Computed values

Compound & Space group & Case & Functional & Remark & Result & observed \\
\hline
YMn4Si2 & Cmmm & (100) surface, 9.6 Å film & r²SCAN & - & density of states within about 0.2 eV of the Fermi level 0.865 states/eV per atom & - \\
delafossite silver aluminum oxide & No. 166 & point defect Sn_Al, 1/7 substitution & r²SCAN & - & lattice constant a 2.919 Å; lattice constant c 18.88 Å; mean distance from the doped site to its 6 nearest neighbours 2.055 Å; change in volume per atom 5.468 % & - \\
ScRu2Ga2 & P4/mbm & (100) surface, 10.6 Å film & r²SCAN & - & surface energy 2.21 J/m² & - \\
zinc-blende beryllia & - & (110) face, 8.1 Å thick & LAK & - & ionization potential 7.66 eV & - \\
MgZr₄InC₂ & No. 187 & point defect Sn_In, 1/4 substitution & r²SCAN & - & substitution energy -0.39 eV & - \\
CaCo₄P₂ & No. 136 & point defect V_P×, 28 atoms per supercell & r²SCAN & doubtful: the cells may be in different spin or electronic states, so their differences needn't come from the stated change & density of states within about 0.4 eV of the Fermi level 0.803 states/eV per atom; net spin moment of the cell 19.31 μB & - \\
Fe₃Pd₅ & No. 123 & (110) face, 9.6 Å thick & HSE06 & - & density of states within about 0.2 eV of the Fermi level 0.268 states/eV per atom; spin polarisation near the Fermi level -37.71 %; largest spin moment on one atom 3.575 μB & - \\
ZrIrCu & No. 63 & (100) face, 4.2 Å thick & r²SCAN+SOC & - & work function 4.60 eV & - \\
NaMgIrH₆ & No. 216 & point defect Na_Mg×, 36 atoms per supercell & GGA-PBEsol & - & net spin moment of the cell 1 μB; largest spin moment on one atom 0.117 μB & - \\
HfCuGe₂ & No. 129 & point defect Y_Hf, 1/8 substitution & r²SCAN & - & substitution energy -0.05 eV & - \\
Ti₃GaC & No. 127 & (101) face, 11.8 Å thick & HISS & - & density of states within about 0.2 eV of the Fermi level 0.397 states/eV per atom & - \\
Hf₃TiNbN₅ & No. 160 & point defect V_Hf× (site 1 of 3), 40 atoms per supercell & GGA-PBEsol & - & density of states within about 0.4 eV of the Fermi level 0.317 states/eV per atom & - \\
Ce₂Fe₁₂Co₅ & No. 166 & point defect V_Co× (13-fold site), 38 atoms per supercell & r²SCAN & doubtful & density of states within about 0.4 eV of the Fermi level 0.974 states/eV per atom; spin polarisation near the Fermi level -68.89 %; net spin moment of the cell 73.76 μB; largest spin moment on one atom 2.857 μB & - \\
LaAl₃S₆ & No. 146 & - & r²SCAN & - & bulk modulus 76 GPa & - \\
BaAu₃Ge & No. 12 & point defect Zn_Au (4-fold site), 1/18 substitution & r²SCAN & - & density of states within about 0.4 eV of the Fermi level 0.361 states/eV per atom & - \\
TaNbMoP₃ & No. 8 & (010) face, 9.8 Å thick & r²SCAN & - & density of states within about 0.2 eV of the Fermi level 0.583 states/eV per atom & - \\
ordered W₀.₅Mo₀.₅ & No. 129 & point defect Hᵢ×, 32 atoms per supercell & N12 & - & density of states within about 0.4 eV of the Fermi level 0.605 states/eV per atom & - \\
Cu₄Zn₂Sn₂CSe₇ & No. 1 & pair in the close arrangement & r²SCAN & - & shortest distance between the two C atoms 3.489 Å & - \\
FrNa2P & Pmmn & As substituting for P, 1 in 8 & GGA-PBEsol & - & calculated gap between filled and empty levels 0.000 eV & - \\
Fe4Al3Si & P4/mmm & In substituting for Al (14-fold site), 1 in 12 & MACE-MPA-0 (machine-learned potential) & - & substitution energy 2.07 eV & - \\
AuAl & No. 62 & - & r²SCAN & - & formation energy -0.41 eV per atom & AuAl (β): formation enthalpy -77.4 kJ/mol \\
HfGe₃O₈ & No. 10 & - & AM05 & - & calculated widest gap near the Fermi level 1.605 eV; calculated gap between filled and empty levels 1.605 eV & - \\
PbZr3O7 & P21/m & F substituting for O (site 6 of 7), 1 in 28 & HSE06 & - & calculated widest gap near the Fermi level 2.721 eV; calculated gap between filled and empty levels 1.090 eV; net spin moment of the cell 1 μB; largest spin moment on one atom 0.102 μB & - \\
PdGaAl & I4mm & - & GGA-PBEsol & - & lowest optical phonon at the zone centre (negative if imaginary) 132.4 cm⁻¹ & - \\